With r2SCAN+rVV10, we obtain for VSnTaS₆ (vanadium tin tantalum sulfide) (P3m1) a calculated energy gap of 0.0 eV. With r2SCAN+D3(BJ)-ATM, we obtain for Th₂NAsO (P3m1) (+1.5% biaxial (0001) strain at constant perpendicular cell length) a calculated energy gap of 1.2 eV. Experimentally, CuI (γ, F-43m) has a band gap of 3.1 eV (direct). Calculations on copper(I) iodide (P3̄m1) with r2SCAN+D3(BJ) yield a calculated energy gap of 2.1 eV. Calculations on Rb₅AuO₂Te (P4/mmm) with r²SCAN yield a calculated energy gap of 1.4 eV.